First-principles data

Sn<sub>2</sub>NiLa (131) surface (No. 63)
functional: r2SCAN
remark: on (131), next to Ni
activation barrier E<sub>a</sub> for H<sub>2</sub>(ads) dissociation calculated with the r2SCAN functional: 0.20 eV
transition-state energy E<sub>TS</sub> for dissociative adsorption of H<sub>2</sub> (r²SCAN): -0.14 eV

Sn<sub>3</sub>Hg<sub>2</sub>Sr<sub>3</sub> (010) surface (No. 63)
functional: r2SCAN
remark: on (010), next to Sn and Sr
activation barrier E<sub>a</sub> for H<sub>2</sub>(ads) dissociation calculated with the r2SCAN functional: 0.77 eV
energy barrier for dissociating gaseous H<sub>2</sub> on the surface (r²SCAN): 0.68 eV
energy of dissociatively adsorbed H<sub>2</sub> with adjacent fragments, using the r²SCAN functional: 0.58 eV
transition-state energy E<sub>TS</sub> for dissociative adsorption of H<sub>2</sub> (r²SCAN): 0.68 eV